Ga2GeO5 (space group Pnnm) by MACE-MPA-0 (machine-learned potential) → energy of formation -1.9 eV per atom
Au10Zn2Bi (space group P-1), Ga substituting for Zn (site 1 of 2), 1 in 4 by DFT-r2SCAN → density of states within about 0.4 eV of the Fermi level 0.315 states/eV per atom
In₂Ag₄Au₅ (space group Pbam), neutral Va_Au (next to 8 Ag and 4 Au), 44-atom cell, from the pure elements by DFT-PBEsol → defect formation energy 0.8 eV
Ba2Ag3Se2S2 (space group I4/mmm) by BEEF-vdW → calculated band gap 0.0 eV
Cd₆SSe₂Te₃ (space group Pmm2), neutral Teᵢ, 24-atom cell, from the pure elements by DFT-r2SCAN → defect formation energy 1.6 eV
GaCoCuO₄ (space group Imma) by r2SCAN+rVV10 (remark: not the ground state) → density of states within about 0.4 eV of the Fermi level 0.296 states/eV per atom, spin polarisation near the Fermi level -84.99 %, largest spin moment on one atom 2.744 μB
Hf5PtZn4 (space group P4/mmm), Al substituting for Zn (next to 8 Hf, 1 Pt and 5 Zn), 1 in 16 by HISS → density of states within about 0.4 eV of the Fermi level 0.407 states/eV per atom
Ru₆WTi₅ (space group Immm) by r2SCAN+rVV10+SOC → density of states within about 0.4 eV of the Fermi level 0.657 states/eV per atom
GaZnAgTe₃(010) surface (space group Cm), 4.3 Å film by DFT-HSE06 → calculated smallest direct gap 2.572 eV
CrVO4-type InPO4 (space group Cmcm), Tl substituting for In, 1 in 6 by r2SCAN-L (remark: doubtful: it includes the strain energy of another functional's geometry) → substitution energy 2.7 eV
rock-salt CdSe by DFT-PBEsol → density of states within about 0.4 eV of the Fermi level 0.333 states/eV per atom
SnGe4 (space group I41/a), (100) surface, 9.2 Å film, hydrogen-capped by SevenNet-l3i5 (machine-learned potential) → surface energy relative to the bulk and H2 molecules 0.526 J/m²
In7PAs4Sb2 (space group R3m), neutral As-on-In antisite (site 3 of 7), 42-atom cell by DFT (LDA) → net spin moment of the cell 0.000 μB, largest spin moment on one atom 0.000 μB
Al3InO6 (space group C2/m) by DFT-PBEsol (remark: doubtful: the cell and its end members may not have kept one structure) → energy of mixing from Al2O3 and In2O3 in the P63/mmc structure 72.74 meV/atom
AgPtMo₅Nb (space group Pmm2), neutral Mo_Nb, 32-atom cell, from the pure elements by DFT-r2SCAN → defect formation energy 0.4 eV
L12 Ni₃Ge (space group Pm3̄m), Sc_Ni, 1 in 24 by DFT-r2SCAN → lattice constant a 3.569 Å, mean distance from the doped site to its 12 nearest neighbours 2.601 Å, change in volume per atom 2.952 %
Cu₂Pt₃(110) surface (space group P4/m), 12.9 Å film by DFT-HSE06 → density of states within about 0.2 eV of the Fermi level 0.577 states/eV per atom
Ir₅Ru₄ (space group I4/mmm) by r2SCAN+SOC → density of states within about 0.2 eV of the Fermi level 0.866 states/eV per atom
Ni3Si4 (space group C2/m), (010) surface, 7.2 Å film by DFT-HSE06 → work function 5.1 eV
YAlSi (space group P-62m), (10-10) surface, 18.1 Å film by PET-MAD-S 1.6 (machine-learned potential) → surface energy 1.2 J/m²
ZnNi₅Sc₄ (space group P4/mmm) by DFT-r2SCAN → density of states within about 0.2 eV of the Fermi level 0.591 states/eV per atom
ZrMg₁₄Ca (space group P4/mmm), neutral Zr_Mg (site 1 of 5), 32-atom cell, from the pure elements by DFT-PBEsol → defect formation energy 0.1 eV
Y8Sb3PTe4 (space group R-3m), Bi substituting for Sb, 1 in 6 by DFT-PBEsol → substitution energy 0.6 eV
CrCuSrAs₂(100) surface (space group I4̄m2), 6.0 Å film by DFT-r2SCAN → surface energy 1.1 J/m²
Ga₂ZnAuSr (space group I4̄m2), neutral Va_Au, 25-atom cell, from the pure elements by BEEF-vdW (remark: doubtful: it includes the strain energy of another functional's geometry) → defect formation energy 1.1 eV
Al₃Ba₂ (space group P1̄) by BLYP → density of states within about 0.4 eV of the Fermi level 0.615 states/eV per atom
PdNi (space group P3m1), (11-20) surface, 7.9 Å film by DFT-PBEsol → mean distance to the nearest neighbour 2.423 Å, distance between the film's outermost nuclei 6.757 Å, shortest distance between two atoms 2.309 Å
Hf2TiN (space group Immm) by DFT-PBEsol → density of states within about 0.2 eV of the Fermi level 0.610 states/eV per atom, mean Fermi velocity 3.313 10⁵ m/s
MnTiSe₄ (space group C2/m), atomically thin sheet, 2 layers by DFT-HSE06 (remark: doubtful: this k-mesh is coarse for a metal) → work function 5.6 eV
PtSnS₄ (space group P2/m) by rVV10 → volume 21 Å³ per atom
half-Heusler IrNbGe (space group F4̄3m), neutral Liᵢ, 24-atom cell by DFT-PBEsol (remark: doubtful: the moment doesn't fit the electron count, so bands are partly filled on this k-mesh) → net spin moment of the cell 0.524 μB, largest spin moment on one atom 0.054 μB
Ir₂La₃Ca₂(110) surface (space group C2/m), 7.5 Å film by DFT-PBEsol → density of states within about 0.2 eV of the Fermi level 0.999 states/eV per atom